Computed values

Calculations on the reaction [C6H6N]H* + Ru(EtCp)2 → [C6H6N]Ru(EtCp)* + EtCpH (Ru(EtCp)2 = bis(ethylcyclopentadienyl)ruthenium) at a full inhibitor layer of aniline (bound by aniline → aniline*; 3.3 per nm²) on amorphous HfO2 with 6.7 F per nm² (1.19 nm² cell) with r2SCAN+rVV10 (remark: not checked against measurements; a spectator ligand has slipped on or left its metal; one patch of a glass that a learned potential made; the slab has a lower form) yield a reaction energy (from the separated reactants to the adsorbed products) of 2.81 eV.